First-principles data

## Mg4AuSn (No. 97)
PET-OMat-S (machine-learned potential) results
elastic tensor component C44: 7.86 GPa
VRH Poisson's ratio: 0.398
v_L (polycrystal): 3.533 km s⁻¹
S-wave velocity of the polycrystalline material: 1.455 km s⁻¹
Debye temperature from elastic wave velocities: 173.8 K